First-principles data

MVS gives an ultrathin sheet of In3GaTeSe3 (Pm) (1-layer slab) a me* of 0.49 m₀.
optB88-vdW predicts that Zr4CN(110) surface (I41md) (5.4 Å thick) has a work function of 3.23 eV.
DFT (PBEsol) gives TiVGe(100) surface (Pnma) (9.9 Å thick) (remark: doubtful: the cells may be in different spin or electronic states, so their differences needn't come from the stated change) a work function of 3.35 eV.
r2SCAN meta-GGA predicts that the (100) surface of D022 VPd3 (I4/mmm) (3.8 Å film) (remark: not the ground state) has a density of states within about 0.2 eV of the Fermi energy of 1.029 states/eV per atom, a spin polarization near EF of 50.54 % and a largest atomic spin magnetic moment of 1.850 Bohr magnetons.
HSE06 hybrid DFT predicts that the (100) surface of CaIr2In7 (I4/mmm) (4.6 Å film) has a density of states within about 0.2 eV of the Fermi energy of 0.586 states/eV per atom.
r2SCAN meta-GGA gives C substituting for P (site 2 of 2) in Al3P2As (P21) (1 in 16) (remark: doubtful) a ΔE_sub of 2.62 eV.
HSE06 hybrid DFT gives ZrIn2Al (I4/mmm) a density of states within about 0.4 eV of the Fermi energy of 0.272 states/eV per atom.
DFT (PBEsol) predicts that Ir3Zn7 (C2/m) has a compression modulus of 179 GPa.